formula & theory & remark & base-10 logarithm of the per-site forward rate constant in s⁻¹ at 200 °C and unit coverages & base-10 logarithm of the per-site forward rate constant in s⁻¹ at 300 °C and unit coverages & base-10 logarithm of the per-site forward rate constant in s⁻¹ at 400 °C and unit coverages & base-10 logarithm of the per-site reverse rate constant in s⁻¹ at 300 °C and unit coverages \\
\hline
the reaction Ru(CH3)* + O* → Ru(CH2)* + OH* on Ru(0001) & harmonic transition-state theory on RPBE//rev-vdW-DF2 & - & -5.2 & -2.3 & -0.3 & 6.4 \\
reaction Mo((CH3)3CN)2(N(CH3)2)2* + O* → Mo(CH3C(CH2)(CH3)N)((CH3)3CN)(N(CH3)2)2* + OH* on Mo(111) & harmonic transition-state theory on optB88-vdW//rev-vdW-DF2 & the same calculation in rev-vdW-DF2 missed its lab check on barriers & 5.1 & 6.4 & 7.4 & 8.6 \\